Simulation summary

formula, symmetry, system, functional, remark, result
Ga₂AlN₂P, Imm2, "biaxial ε∥ = +1.6%, (001) plane", DFT-r2SCAN, -, strain energy 4.416 meV per atom; average in-plane stress (σxx + σyy)/2 (tensile > 0) 3.211 GPa
InGaS₃, Cmc2₁, under uniaxial strain of -1% in the [100] direction, r2SCAN+D3(BJ), -, strain energy 0.730 meV per atom; uniaxial stress σ (positive in tension) -1.056 GPa
ordered K₀.₅Rb₀.₅TlO, Cm, "biaxial ε∥ = -1.6%, (010) plane", DFT-PBEsol, -, strain energy 1.903 meV per atom; average in-plane stress (σxx + σyy)/2 (tensile > 0) -0.809 GPa
ordered BiSeI₀.₅Br₀.₅, Pm, "under uniaxial strain of +2.4% in the [001] direction, other dimensions fixed", DFT (LDA), -, strain energy 2.497 meV per atom; uniaxial stress σ (positive in tension) 1.090 GPa
CdSnPAs, I2₁2₁2₁, "biaxial ε∥ = +2%, (100) plane", DFT-PBEsol, -, strain energy 4.580 meV per atom; average in-plane stress (σxx + σyy)/2 (tensile > 0) 1.375 GPa
LaBiAl2O6, Imm2, -3% uniaxial strain along [100], SevenNet-0 (machine-learned potential), -, strain energy 7.986 meV per atom; uniaxial stress σ (positive in tension) -7.726 GPa
RhSn₂, I4/mcm, "biaxial ε∥ = +2%, (001) plane", TM, doubtful, strain energy 10.83 meV per atom
Ga4TeS3, P3m1, -1.5% biaxial strain in the (0001) plane, r2SCAN+rVV10, -, strain energy 4.805 meV per atom; average in-plane stress (σxx + σyy)/2 (tensile > 0) -2.199 GPa
ordered MgS₀.₂₅Se₀.₅Te₀.₂₅, P4̄m2, under uniaxial strain of -0.8% in the [110] direction, PET-OMat-S (machine-learned potential), -, strain energy 0.139 meV per atom; uniaxial stress σ (positive in tension) -0.213 GPa
Ga₂AlBN₄, P4̄2m, +1.5% shear deformation between [100] and [001], DFT-r2SCAN, -, strain energy 1.351 meV per atom; shear component of the stress tensor 2.977 GPa
GaAl2N3, Imm2, "+2% biaxial strain in the (001) plane, other dimensions held", DFT-r2SCAN, -, strain energy 11.50 meV per atom; average in-plane stress (σxx + σyy)/2 (tensile > 0) 8.507 GPa
Na2TlNbO4, I-42m, -3% biaxial strain in the (001) plane, DFT-PBEsol, -, strain energy 4.584 meV per atom; average in-plane stress (σxx + σyy)/2 (tensile > 0) -1.250 GPa
YWN₃, R3c, under uniaxial strain of -2% in the [112̄0] direction, rev-vdW-DF2, -, strain energy 3.288 meV per atom; uniaxial stress σ (positive in tension) -4.426 GPa
rhombohedral Al₄C₃, R3̄m, "biaxial ε∥ = -0.75%, (112̄0) plane", PET-OMAD-S (machine-learned potential), -, strain energy 1.390 meV per atom; average in-plane stress (σxx + σyy)/2 (tensile > 0) -2.567 GPa
SiO₂, Ibam, "biaxial ε∥ = -1.2%, (010) plane", rigid-ion Morse (force field), -, strain energy 1.615 meV per atom; average in-plane stress (σxx + σyy)/2 (tensile > 0) -1.812 GPa
NaFeS3, R-3, +2% biaxial strain in the (0001) plane, DFT-HSE06, -, strain energy 6.867 meV per atom; average in-plane stress (σxx + σyy)/2 (tensile > 0) 2.821 GPa
AgAlS₂, P3m1, "biaxial ε∥ = -1%, (101̄0) plane", DFT-r2SCAN, -, strain energy 2.007 meV per atom; average in-plane stress (σxx + σyy)/2 (tensile > 0) -1.764 GPa
Sc2S3, C2/m, -1.5% uniaxial strain along [010], DFT-r2SCAN, -, strain energy 1.835 meV per atom; uniaxial stress σ (positive in tension) -1.847 GPa
In₅GaAs₂Sb₄, C2, "biaxial ε∥ = +3%, (001) plane", PET-OMAD-S (machine-learned potential), -, strain energy 12.01 meV per atom; average in-plane stress (σxx + σyy)/2 (tensile > 0) 1.991 GPa
27R-SiC, -, under uniaxial strain of -1% in the [0001] direction, DFT-r2SCAN, -, strain energy 1.850 meV per atom; uniaxial stress σ (positive in tension) -5.768 GPa
ordered AlAs₀.₂₅Sb₀.₇₅, P4̄m2, "under uniaxial strain of +2% in the [100] direction, other dimensions fixed", PET-MAD-S 1.6 (machine-learned potential), -, strain energy 3.347 meV per atom; uniaxial stress σ (positive in tension) 1.927 GPa
8H-ZnS, P63mc, -0.8% biaxial strain in the (11-20) plane, vdW-DF-C09, -, strain energy 0.929 meV per atom; average in-plane stress (σxx + σyy)/2 (tensile > 0) -0.914 GPa
K₂CdSnS₄, C2, under uniaxial strain of +0.8% in the [010] direction, DFT-r2SCAN, -, strain energy 0.046 meV per atom; uniaxial stress σ (positive in tension) 0.065 GPa
Sr2Lu2Cu2Se3S3, Cm, -1.5% uniaxial strain along [010], DFT-r2SCAN, -, strain energy 1.930 meV per atom; uniaxial stress σ (positive in tension) -1.845 GPa
Na₂MgZrSe₄, P2/m, "biaxial ε∥ = +1%, (010) plane", DFT-r2SCAN, -, strain energy 1.302 meV per atom; average in-plane stress (σxx + σyy)/2 (tensile > 0) 0.890 GPa
Y2TeSeF2, C2/m, +1% biaxial strain in the (010) plane, DFT (LDA), -, strain energy 2.010 meV per atom; average in-plane stress (σxx + σyy)/2 (tensile > 0) 1.450 GPa
ZnTe, P6₄22, "under uniaxial strain of +2.25% in the [0001] direction, other dimensions fixed", LAK, -, strain energy 4.012 meV per atom; uniaxial stress σ (positive in tension) 1.979 GPa
YTlSe₂, P6₃/mmc, "biaxial ε∥ = +2%, (0001) plane", DFT-PBEsol, -, strain energy 5.210 meV per atom; average in-plane stress (σxx + σyy)/2 (tensile > 0) 1.469 GPa
Ag₆AsPS₈, Pm, "under uniaxial strain of -2.4% in the [100] direction, other dimensions fixed", DFT-PBEsol, -, strain energy 2.564 meV per atom; uniaxial stress σ (positive in tension) -1.144 GPa
Na₂PtI₆, R3̄, under uniaxial strain of +3% in the [112̄0] direction, r2SCAN+D3(BJ), -, strain energy 2.044 meV per atom; uniaxial stress σ (positive in tension) 0.624 GPa
Sn2Si2Ge, R3m, -2.4% uniaxial strain along [0001], GFN1-xTB (tight binding), -, strain energy 4.288 meV per atom; uniaxial stress σ (positive in tension) -2.160 GPa
MoSi2-type Au₂Al, -, "+1% biaxial strain parallel to (001), zero out-of-plane strain", EAM (force field), -, strain energy 2.524 meV per atom; average in-plane stress (σxx + σyy)/2 (tensile > 0) 2.284 GPa